Computed values

W(CO)6 on a clean germanium (100) surface, p(2×2) reconstruction with asymmetric (buckled) dimers, undissociated, 0.78 molecules/nm² by RPBE-D3//r2SCAN+rVV10 (remark: the same calculation in r2SCAN+rVV10 missed its lab check; at best metastable, as a reacted form is lower in r2SCAN+rVV10) -> adsorption energy E_ads (negative = exothermic) -0.48 eV
amorphous InGaZnO4 generated with a cooling rate of 3 K/ps, Ga atom (bonded to 4 O; 3.48 Å from the defect) at an O vacancy (charge +2; the missing O was bonded to 3 In; nearest metals In at 1.9 Å, In at 2.3 Å, In at 2.3 Å, Ga at 3.0 Å and Ga at 3.5 Å) by DFT (r2SCAN) (remark: such values missed their lab check; a learned potential made the glass) -> C_Q (e²qQ/h) of ⁷¹Ga 10.3 MHz, asymmetry ηQ of the quadrupole coupling tensor 0.69
polar Pca2₁ phase of HfO2 with 6.25 cat.% Co and compensating vacancies on 3.12% of O sites, zero stress, single Hf30Co2O62 SQS, single domain, axis 1 ∥ long axis, axis 3 ∥ P (fluorite reference) by DFT (PBEsol) (remark: not checked against measurements) -> e33 -1.17 C/m2, e31 -1.50 C/m2, e32 -1.46 C/m2, e15 -0.22 C/m2, e24 0.55 C/m2
β-Si3N4(0001) (6.0 NH2/nm², 6.0 NH/nm²), surface N atom (bonded to 2 Si, and to Hf of the adsorbate; 1.4 Å below the adsorbate-free surface's top heavy atom) beside the adsorbed product of the step N-H* + Hf(OMe)4 → N-Hf(OMe)3* + MeOH, adsorbate coverage of 0.67 per nm² by r2SCAN on r2SCAN+rVV10 geometries (remark: the product may have lower forms) -> Bader effective charge of nitrogen in the ground state -2.17 e, Bader atomic charge q(N) in the core-hole final state, hole charge counted -1.64 e
dried amorphous SiO2, with strained, exposed Si and 1.4 free OH per nm², F atom (in F5W; bonded to W; one of 5 alike) of reacted WF6 (split into F5W (on O) and F (on Si)), coverage 0.69 per nm² by r2SCAN on r2SCAN+rVV10 geometries (remark: one small patch, and a learned potential made the glass; the surface is metastable, as it has a lower form; other products may be lower; less sure, as electrons probably drifted into a level that the hole pulls down) -> Bader atomic charge q(F) in the core-hole final state, hole charge counted 0.07 e, number of electrons gained by the adsorbate on core-hole formation from Bader analysis, which overestimates the charge transfer 0.20
aqueous cleavage of the Si-H bond of SiH(SiH3)2-H (a cluster model of silicon) by acid hydrolysis with H3O⁺, 3 extra explicit H2O, [etchant] = 1 M, direct route, no adduct by ωB97M-V/C-PCM//B3LYP-D4 (remark: this method missed its lab check; probably too high, as the hydronium must stay beside the bond) -> ΔG‡ at 25 °C (maximum rise in G from the reactants or any prior minimum) 138.7 kJ mol⁻¹, common logarithm of the transition-state theory (TST) rate per bond per second in 1 molar etchant at 25 °C -11.5
pair of neutral Ni and Ge atoms in vacuum, spin-polarized (unrestricted), lowest state found by scalar-relativistic MP2 (remark: unlike r2SCAN's) -> Nα − Nβ at R = 0.7 Å 0.00, Nα − Nβ at R = 0.8 Å 0.00, Nα − Nβ at R = 1.2 Å 0.00, Nα − Nβ at R = 1.3 Å 0.00
Te-alloyed anatase TiO2 with 1 Te on the Ti sublattice per 8 formula units, stress-free, space group Cm, the ideal anatase cell's axes a ≤ b by r2SCAN+rVV10 (remark: not checked against measurements) -> cell length a 3.813 Å, lattice constant b 3.834 Å, lattice parameter c 9.768 Å, volume per formula unit 35.67 Å³, maximum absolute deviation of the lattice angles α, β, γ from 90° 2.4 deg
splitting of chemisorbed CHCHNH into adsorbed CHCHN and a hydrogen adatom on Si-terminated NiSi2(111) by harmonic transition-state theory on optB88-vdW//rev-vdW-DF2 (remark: the same calculation in rev-vdW-DF2 missed its lab check on barriers) -> decadic logarithm of the forward rate coefficient in s⁻¹ at 200 °C 1.4, decadic logarithm of the forward rate coefficient in s⁻¹ at 300 °C 3.4, decadic logarithm of the forward rate coefficient in s⁻¹ at 400 °C 4.8, 300 °C reverse rate constant per site at unit coverages, log10(k/s⁻¹) 7.4
H_i defect in amorphous In-Zn oxide, cation ratio In:Zn = 1:1, averaged over samples by DFT (r2SCAN) (remark: a learned potential made the glass; not checked against measurements; the RPA puts such levels lower in energy; some of its traps are shallow in r2SCAN, and may ionise in a larger cell) -> energy separation EC − ET for the +1/-1 transition between the lowest-energy sites of the two charge states -0.93 eV
a single Cu adatom on Ir(111) under 1.5% of biaxial tension by DFT (PBEsol) (remark: not checked against measurements) -> lowest-barrier direction's hop activation energy 0.164 eV
the Σ3 (111)[1-10] symmetric tilt grain boundary in bcc W, pulled along its normal at 0 K with the lateral lattice held, 30-site bicrystal 4.5 Å across at its narrowest with boundaries 14 Å apart, 520 eV cutoff, strain counted from the clean bicrystal's length by DFT (r2SCAN) (remark: not fully relaxed) -> largest void radius at 24% strain (measured to the nearest nucleus) 3.4 Å, largest lateral slip between neighbouring atoms (at 24% strain) 0.3 Å